With DFT-r2SCAN, we obtain for an O atom (bonded to 1 In and 2 Ga; to 2 In and 2 Ga without the defect; 2.89 Å from the defect) at an O vacancy (charge 0; the missing O was bonded to 2 In and 1 Ga; nearest metals Ga at 1.5 Å, In at 1.9 Å, In at 2.4 Å, In at 3.2 Å and Ga at 3.3 Å) in a-InGaO (In:Ga = 2:1) (remark: not checked against measurements; a learned potential made the glass; with the core hole its sign may differ) a ΔE$_B$(O 1s, initial state) with respect to the pristine-film O average of 0.33 eV and a change in the atom's initial-state O 1s binding energy on introducing the defect of -0.08 eV.

Calculations on an O atom (bonded to 1 Ga and 3 Zn; 3.11 Å from the defect) at interstitial H (charge -1; as H on metal; nearest metals Zn at 1.7 Å, Zn at 1.9 Å, Zn at 2.0 Å, Zn at 3.1 Å and Zn at 3.4 Å) in a-In–Ga–Zn–O with cation ratio In:Ga:Zn = 1:3:6 with DFT-r2SCAN (remark: not checked against measurements; a learned potential made the glass; usually not the lowest form at this charge; includes a lasting rearrangement of the glass; without the cell's charged background, about 0.2 eV higher per unit of positive charge; with the core hole its sign may differ) yield a ΔE$_B$(O 1s, initial state) with respect to the pristine-film O average of -0.02 eV and a change in the atom's initial-state O 1s binding energy on introducing the defect of 0.00 eV.

With DFT-r2SCAN, we obtain for an O atom (bonded to 3 Ga; 3.28 Å from the defect) at an O vacancy (charge +2; the missing O was bonded to 3 In and 1 Ga; nearest metals In at 2.4 Å, In at 2.5 Å, In at 2.5 Å, Ga at 2.5 Å and Ga at 3.2 Å) in a-In–Ga–Zn–O with cation ratio In:Ga:Zn = 1:4:1 (remark: not checked against measurements; a learned potential made the glass; includes a lasting rearrangement of the glass; without the cell's charged background, about 0.2 eV higher per unit of positive charge; with the core hole its sign may differ) a ΔE$_B$(O 1s, initial state) with respect to the pristine-film O average of 0.47 eV and a change in the atom's initial-state O 1s binding energy on introducing the defect of -0.09 eV.

Calculations on an O atom (bonded to 2 In and 2 Zn; 2.41 Å from the defect) at an O vacancy (charge +2; the missing O was bonded to 1 In and 2 Zn; nearest metals Zn at 2.0 Å, Zn at 2.4 Å, In at 2.7 Å, Ga at 3.1 Å and Ga at 3.5 Å) in a-In–Ga–Zn–O with cation ratio In:Ga:Zn = 1:1:2 with DFT-r2SCAN (remark: not checked against measurements; a learned potential made the glass; without the cell's charged background, about 0.2 eV higher per unit of positive charge; with the core hole its sign may differ) yield a ΔE$_B$(O 1s, initial state) with respect to the pristine-film O average of 0.31 eV and a change in the atom's initial-state O 1s binding energy on introducing the defect of 0.50 eV.

With DFT-r2SCAN, we obtain for an O atom (neighbours Zn at 1.99 Å (which has 5 O), Zn at 2.00 Å (4 O), Zn at 2.01 Å (4 O), Zn at 2.03 Å (4 O)) in a-InZnO (In:Zn = 1:5) (defect-free quenched configuration #3) (remark: not checked against measurements; a learned potential made the glass) a ΔE$_B$(O 1s, initial state) with respect to the pristine-film O average of 0.20 eV.

Calculations on an O atom (bonded to 3 In and 1 Ga; 2.79 Å from the defect) at an O vacancy holding two H (charge +2; as one H on metal and a hydroxyl; the missing O was bonded to 2 In and 1 Ga; nearest metals In at 2.0 Å, In at 2.1 Å, Ga at 2.8 Å, Ga at 3.0 Å and Ga at 3.4 Å) in a-In–Ga–Zn–O with cation ratio In:Ga:Zn = 3:2:1 with DFT-r2SCAN (remark: not checked against measurements; a learned potential made the glass; without the cell's charged background, about 0.2 eV higher per unit of positive charge; with the core hole its sign may differ) yield a ΔE$_B$(O 1s, initial state) with respect to the pristine-film O average of 0.25 eV and a change in the atom's initial-state O 1s binding energy on introducing the defect of 0.12 eV.

Calculations on an O atom (bonded to 1 In and 2 Ga; 3.26 Å from the defect) at an O vacancy holding one H (charge +1; as H on metal; the missing O was bonded to 3 Ga; nearest metals Ga at 1.8 Å, Ga at 2.0 Å, Ga at 2.1 Å, Ga at 3.1 Å and Ga at 3.6 Å) in a-InGaO (In:Ga = 1:5) with DFT-r2SCAN (remark: not checked against measurements; a learned potential made the glass; without the cell's charged background, about 0.2 eV higher per unit of positive charge; with the core hole its sign may differ) yield a ΔE$_B$(O 1s, initial state) with respect to the pristine-film O average of 0.04 eV and a change in the atom's initial-state O 1s binding energy on introducing the defect of -0.03 eV.

Calculations on an O atom (bonded to 3 Ga; 2.76 Å from the defect) at interstitial H (charge -1; as H on metal; nearest metals Zn at 1.6 Å, Zn at 1.7 Å, Ga at 3.3 Å, Zn at 3.4 Å and Zn at 3.5 Å) in amorphous Ga-Zn oxide (Ga:Zn = 1:5) with DFT-r2SCAN (remark: not checked against measurements; a learned potential made the glass; usually not the lowest form at this charge; includes a lasting rearrangement of the glass; without the cell's charged background, about 0.2 eV higher per unit of positive charge; with the core hole its sign may differ) yield a ΔE$_B$(O 1s, initial state) with respect to the pristine-film O average of 0.51 eV and a change in the atom's initial-state O 1s binding energy on introducing the defect of 0.22 eV.

Calculations on an O atom (bonded to 2 In, 1 Ga and 1 Zn; 2.06 Å from the defect) at an O vacancy with one H 4.2 Å away (charge -1; as H on metal; the missing O was bonded to 2 In, 1 Ga and 1 Zn; the metals nearest to the vacant site are In at 1.6 Å, In at 2.0 Å, Zn at 2.2 Å, Ga at 3.3 Å and Ga at 3.4 Å) in amorphous InGaZnO4 with DFT-r2SCAN (remark: not checked against measurements; a learned potential made the glass; metals trap two of the electrons, and in HSE06 such forms are almost never as stable as charge +1; without the cell's charged background, about 0.2 eV higher per unit of positive charge; with the core hole its sign may differ) yield a ΔE$_B$(O 1s, initial state) with respect to the pristine-film O average of -0.01 eV and a change in the atom's initial-state O 1s binding energy on introducing the defect of -0.04 eV.

With DFT-r2SCAN, we obtain for an O atom (bonded to 2 In and 1 Zn; 3.56 Å from the defect) at interstitial H (charge +1; as a hydroxyl; nearest metals In at 2.5 Å, In at 2.6 Å, Zn at 2.7 Å, In at 2.8 Å and Zn at 2.9 Å) in a-InZnO (In:Zn = 2:1) (remark: not checked against measurements; a learned potential made the glass; without the cell's charged background, about 0.2 eV higher per unit of positive charge; with the core hole its sign may differ) a ΔE$_B$(O 1s, initial state) with respect to the pristine-film O average of -0.25 eV and a change in the atom's initial-state O 1s binding energy on introducing the defect of -0.09 eV.

With DFT-r2SCAN, we obtain for an O atom (neighbours Ga at 1.84 Å (which has 4 O), Ga at 2.08 Å (5 O), Ga at 2.18 Å (5 O), In at 2.23 Å (6 O)) in a-InGaO (In:Ga = 1:1) (defect-free quenched configuration #8) (remark: not checked against measurements; a learned potential made the glass) a ΔE$_B$(O 1s, initial state) with respect to the pristine-film O average of -0.18 eV.

With DFT-r2SCAN, we obtain for an O atom (bonded to 2 Ga and 1 Zn; 3.07 Å from the defect) at an O vacancy with one H 2.1 Å away (charge -1; as H on metal; the missing O was bonded to 3 Ga; the metals nearest to the vacant site are Ga at 1.5 Å, Ga at 1.7 Å, Ga at 2.5 Å, Ga at 3.5 Å and Zn at 3.5 Å) in a-GaZnO (Ga:Zn = 5:1) (remark: not checked against measurements; a learned potential made the glass; metals trap two of the electrons; without the cell's charged background, about 0.2 eV higher per unit of positive charge; with the core hole its sign may differ) a ΔE$_B$(O 1s, initial state) with respect to the pristine-film O average of -0.38 eV and a change in the atom's initial-state O 1s binding energy on introducing the defect of -0.27 eV.

With DFT-r2SCAN, we obtain for an O atom (bonded to 1 In and 2 Ga; 1.64 Å from the defect) at interstitial H (charge +1; as a hydroxyl; nearest metals Ga at 2.2 Å, Ga at 2.4 Å, Ga at 2.5 Å, In at 2.9 Å and Ga at 3.3 Å) in a-InGaO (In:Ga = 1:2) (remark: not checked against measurements; a learned potential made the glass; without the cell's charged background, about 0.2 eV higher per unit of positive charge; with the core hole its sign may differ) a ΔE$_B$(O 1s, initial state) with respect to the pristine-film O average of -0.23 eV and a change in the atom's initial-state O 1s binding energy on introducing the defect of 0.44 eV.

With DFT-r2SCAN, we obtain for an O atom (bonded to 2 In and 2 Ga; 3.02 Å from the defect) at an O vacancy holding one H (charge -1; as H on metal; the missing O was bonded to 2 In and 1 Ga; nearest metals In at 2.0 Å, Ga at 2.2 Å, In at 2.3 Å, In at 3.4 Å and Ga at 3.6 Å) in a-In–Ga–Zn–O with cation ratio In:Ga:Zn = 3:1:1 (remark: not checked against measurements; a learned potential made the glass; metals trap two of the electrons, and in HSE06 such forms are almost never as stable as charge +1; without the cell's charged background, about 0.2 eV higher per unit of positive charge; with the core hole its sign may differ) a ΔE$_B$(O 1s, initial state) with respect to the pristine-film O average of 0.43 eV and a change in the atom's initial-state O 1s binding energy on introducing the defect of -0.17 eV.

Calculations on an O atom (neighbours Ga at 1.83 Å (which has 4 O), Ga at 1.87 Å (4 O), In at 2.00 Å (5 O)) in a-In–Ga–Zn–O with cation ratio In:Ga:Zn = 2:3:1 (defect-free quenched configuration #4) with DFT-r2SCAN (remark: not checked against measurements; a learned potential made the glass) yield a ΔE$_B$(O 1s, initial state) with respect to the pristine-film O average of 0.27 eV.

With DFT-r2SCAN, we obtain for an O atom (bonded to 1 Ga and 2 Zn; 3.67 Å from the defect) at interstitial H (charge +1; as a hydroxyl; nearest metals Zn at 2.4 Å, Ga at 2.5 Å, In at 2.7 Å, In at 2.7 Å and In at 3.0 Å) in a-In–Ga–Zn–O with cation ratio In:Ga:Zn = 5:1:6 (remark: not checked against measurements; a learned potential made the glass; includes a lasting rearrangement of the glass; without the cell's charged background, about 0.2 eV higher per unit of positive charge; with the core hole its sign may differ) a ΔE$_B$(O 1s, initial state) with respect to the pristine-film O average of -0.06 eV and a change in the atom's initial-state O 1s binding energy on introducing the defect of 0.09 eV.

Calculations on an O atom (neighbours Zn at 2.04 Å (which has 4 O), Zn at 2.09 Å (4 O), In at 2.11 Å (5 O), In at 2.15 Å (6 O)) in a-InZnO (In:Zn = 1:2) (defect-free quenched configuration #3) with DFT-r2SCAN (remark: not checked against measurements; a learned potential made the glass) yield a ΔE$_B$(O 1s, initial state) with respect to the pristine-film O average of 0.13 eV.

With DFT-r2SCAN, we obtain for an O atom (bonded to 4 In; to 3 In and 1 Zn without the defect; 2.44 Å from the defect) at an O vacancy with one H 2.3 Å away (charge -1; as H on metal; the missing O was bonded to 1 In and 3 Zn; the metals nearest to the vacant site are In at 1.5 Å, Zn at 1.7 Å, Zn at 1.9 Å, Zn at 2.4 Å and Zn at 3.4 Å) in a-InZnO (In:Zn = 1:1) (remark: not checked against measurements; a learned potential made the glass; it may ionize in a larger cell; metals trap two of the electrons, and in HSE06 such forms are almost never as stable as charge +1; without the cell's charged background, about 0.2 eV higher per unit of positive charge; with the core hole its sign may differ) a ΔE$_B$(O 1s, initial state) with respect to the pristine-film O average of -0.05 eV and a change in the atom's initial-state O 1s binding energy on introducing the defect of -0.58 eV.

Calculations on an O atom (neighbours In at 2.11 Å (which has 5 O), In at 2.14 Å (6 O), In at 2.18 Å (5 O); 3.76 Å from the defect) at an O vacancy with one H 2.5 Å away (charge -1; as H on metal; the missing O was bonded to 3 In; the metals nearest to the vacant site are In at 1.7 Å, In at 2.0 Å, In at 2.5 Å, In at 3.3 Å and In at 4.0 Å) in In$_2$O$_3$ in the amorphous phase with DFT-r2SCAN (remark: not checked against measurements; a learned potential made the glass; it may ionize in a larger cell; metals trap two of the electrons, and in HSE06 such forms are almost never as stable as charge +1; without the cell's charged background, about 0.2 eV higher per unit of positive charge; with the core hole its sign may differ) yield a ΔE$_B$(O 1s, initial state) with respect to the pristine-film O average of -0.37 eV and a change in the atom's initial-state O 1s binding energy on introducing the defect of -0.42 eV.

With DFT-r2SCAN, we obtain for an O atom (bonded to 3 In and 1 Zn; 2.94 Å from the defect) at an O vacancy (charge +2; the missing O was bonded to 3 In and 1 Zn; nearest metals Zn at 2.2 Å, In at 2.4 Å, In at 2.5 Å, In at 2.6 Å and In at 3.0 Å) in amorphous In-Ga-Zn oxide (In:Ga:Zn = 5:1:3) (remark: not checked against measurements; a learned potential made the glass; without the cell's charged background, about 0.2 eV higher per unit of positive charge; with the core hole its sign may differ) a ΔE$_B$(O 1s, initial state) with respect to the pristine-film O average of 0.08 eV and a change in the atom's initial-state O 1s binding energy on introducing the defect of 0.15 eV.

Calculations on an O atom (bonded to 1 In and 3 Zn; 3.13 Å from the defect) at an O vacancy holding one H (charge -1; as H on metal; the missing O was bonded to 2 In and 2 Zn; nearest metals Zn at 1.8 Å, Zn at 1.9 Å, In at 2.4 Å, In at 3.1 Å and Zn at 3.5 Å) in a-In–Ga–Zn–O with cation ratio In:Ga:Zn = 2:1:3 with DFT-r2SCAN (remark: not checked against measurements; a learned potential made the glass; the structure isn't a minimum in HSE06; it may ionize in a larger cell; metals trap two of the electrons, and in HSE06 such forms are almost never as stable as charge +1; without the cell's charged background, about 0.2 eV higher per unit of positive charge; with the core hole its sign may differ) yield a ΔE$_B$(O 1s, initial state) with respect to the pristine-film O average of 0.22 eV and a change in the atom's initial-state O 1s binding energy on introducing the defect of 0.07 eV.

With DFT-r2SCAN, we obtain for an O atom (bonded to 1 In and 2 Zn; 3.71 Å from the defect) at an O vacancy (charge 0; the missing O was bonded to 3 In and 1 Zn; nearest metals In at 1.9 Å, In at 2.2 Å, Zn at 2.5 Å, In at 2.6 Å and Ga at 3.2 Å) in a-In–Ga–Zn–O with cation ratio In:Ga:Zn = 4:1:1 (remark: not checked against measurements; a learned potential made the glass; with the core hole its sign may differ) a ΔE$_B$(O 1s, initial state) with respect to the pristine-film O average of -0.45 eV and a change in the atom's initial-state O 1s binding energy on introducing the defect of 0.29 eV.

Calculations on an O atom (bonded to 2 Ga and 2 Zn; 3.68 Å from the defect) at interstitial H (charge -1; as a hydroxyl; nearest metals Ga at 2.4 Å, Zn at 2.5 Å, Zn at 2.5 Å, Ga at 2.8 Å and Ga at 3.0 Å) in a-GaZnO (Ga:Zn = 1:1) with DFT-r2SCAN (remark: not checked against measurements; a learned potential made the glass; metals trap two of the electrons; without the cell's charged background, about 0.2 eV higher per unit of positive charge; with the core hole its sign may differ) yield a ΔE$_B$(O 1s, initial state) with respect to the pristine-film O average of 0.43 eV and a change in the atom's initial-state O 1s binding energy on introducing the defect of 0.09 eV.

Calculations on an O atom (bonded to 2 Ga and 1 Zn; 2.50 Å from the defect) at interstitial H (charge +1; as a hydroxyl; nearest metals Ga at 2.5 Å, Ga at 2.5 Å, Zn at 2.6 Å, In at 2.7 Å and In at 2.7 Å) in amorphous In-Ga-Zn oxide (In:Ga:Zn = 2:1:2) with DFT-r2SCAN (remark: not checked against measurements; a learned potential made the glass; includes a lasting rearrangement of the glass; without the cell's charged background, about 0.2 eV higher per unit of positive charge; with the core hole its sign may differ) yield a ΔE$_B$(O 1s, initial state) with respect to the pristine-film O average of -0.09 eV and a change in the atom's initial-state O 1s binding energy on introducing the defect of -0.08 eV.

With DFT-r2SCAN, we obtain for an O atom (bonded to 2 In and 1 Zn; 2.65 Å from the defect) at an O vacancy holding two H (charge +2; as one H on metal and a hydroxyl; the missing O was bonded to 3 In; nearest metals In at 2.0 Å, In at 2.3 Å, In at 2.7 Å, Zn at 2.8 Å and In at 3.5 Å) in a-InZnO (In:Zn = 5:1) (remark: not checked against measurements; a learned potential made the glass; without the cell's charged background, about 0.2 eV higher per unit of positive charge; with the core hole its sign may differ) a ΔE$_B$(O 1s, initial state) with respect to the pristine-film O average of 0.06 eV and a change in the atom's initial-state O 1s binding energy on introducing the defect of 0.75 eV.

With DFT-r2SCAN, we obtain for an O atom (bonded to 3 Ga and 1 Zn; 3.23 Å from the defect) at an O vacancy (charge 0; the missing O was bonded to 2 Ga and 1 Zn; nearest metals Ga at 1.5 Å, Ga at 1.5 Å, Zn at 2.3 Å, Ga at 2.9 Å and Ga at 3.3 Å) in a-GaZnO (Ga:Zn = 2:1) (remark: not checked against measurements; a learned potential made the glass; with the core hole its sign may differ) a ΔE$_B$(O 1s, initial state) with respect to the pristine-film O average of 0.50 eV and a change in the atom's initial-state O 1s binding energy on introducing the defect of -0.03 eV.

Calculations on an O atom (bonded to 3 Ga; 2.46 Å from the defect) at interstitial H (charge -1; as H on metal; nearest metals Ga at 1.6 Å, Ga at 1.8 Å, Ga at 3.3 Å, Ga at 3.3 Å and Ga at 3.4 Å) in Ga$_2$O$_3$ in the amorphous phase with DFT-r2SCAN (remark: not checked against measurements; a learned potential made the glass; usually not the lowest form at this charge; without the cell's charged background, about 0.2 eV higher per unit of positive charge; with the core hole its sign may differ) yield a ΔE$_B$(O 1s, initial state) with respect to the pristine-film O average of 0.20 eV and a change in the atom's initial-state O 1s binding energy on introducing the defect of -0.10 eV.

Calculations on an O atom (bonded to 4 In; 3.46 Å from the defect) at an O vacancy holding one H (charge -1; as H on metal; the missing O was bonded to 4 In; nearest metals In at 1.7 Å, In at 2.3 Å, In at 2.4 Å, In at 2.7 Å and In at 3.2 Å) in a-InGaO (In:Ga = 3:1) with DFT-r2SCAN (remark: not checked against measurements; a learned potential made the glass; it may ionize in a larger cell; metals trap two of the electrons, and in HSE06 such forms are almost never as stable as charge +1; without the cell's charged background, about 0.2 eV higher per unit of positive charge; with the core hole its sign may differ) yield a ΔE$_B$(O 1s, initial state) with respect to the pristine-film O average of 0.02 eV and a change in the atom's initial-state O 1s binding energy on introducing the defect of -0.20 eV.

Calculations on an O atom (bonded to 2 Ga and 1 Zn; 2.69 Å from the defect) at interstitial H (charge +1; as a hydroxyl; nearest metals Zn at 2.5 Å, In at 2.7 Å, In at 2.8 Å, In at 2.8 Å and In at 3.4 Å) in a-In–Ga–Zn–O with cation ratio In:Ga:Zn = 10:1:1 with DFT-r2SCAN (remark: not checked against measurements; a learned potential made the glass; without the cell's charged background, about 0.2 eV higher per unit of positive charge; with the core hole its sign may differ) yield a ΔE$_B$(O 1s, initial state) with respect to the pristine-film O average of 0.20 eV and a change in the atom's initial-state O 1s binding energy on introducing the defect of -0.09 eV.

With DFT-r2SCAN, we obtain for an O atom (bonded to 2 In and 2 Zn; to 2 In and 1 Zn without the defect; 3.83 Å from the defect) at interstitial H (charge +1; as a hydroxyl; nearest metals Zn at 2.3 Å, Zn at 2.4 Å, Zn at 2.5 Å, Zn at 2.8 Å and In at 3.3 Å) in a-InZnO (In:Zn = 1:3) (remark: not checked against measurements; a learned potential made the glass; includes a lasting rearrangement of the glass; without the cell's charged background, about 0.2 eV higher per unit of positive charge; with the core hole its sign may differ) a ΔE$_B$(O 1s, initial state) with respect to the pristine-film O average of -0.01 eV and a change in the atom's initial-state O 1s binding energy on introducing the defect of 0.46 eV.